Compound	Case	Theory	Remark	Result
the first intermediate in the aqueous cleavage of the Ti-O bond of Ti(OH)3-OTi(OH)3 (a cluster model of TiO2) by HF2⁻ with NH4⁺	3 further explicit waters, etchant at 1 mol/L, its parts already together, a path on which the metal first binds the new group; at this point: with the bond whole and a new group other than water on the metal	ωB97M-V/SMD//B3LYP-D4	-	bond order (Wiberg) of the Ti–O linkage to the departing fragment 0.91; IAO atomic charge at the Ti centre 1.55 e; IAO-derived partial atomic charge on the O being displaced -0.73 e; Wiberg bond index of the newly formed Ti–F bond 0.69
the reaction Al(C2H5)3* + CoCl2* → Al(C2H5)3Cl* + CoCl* on Al/Co-terminated CoAl(110)	-	r2SCAN+rVV10//rev-vdW-DF2	this method puts whole depositions too far uphill; the energy of spin polarization is rev-vdW-DF2's; the program warned about an electronic state; the slab's lower magnetic state isn't used	ΔrE for separately adsorbed species -0.18 eV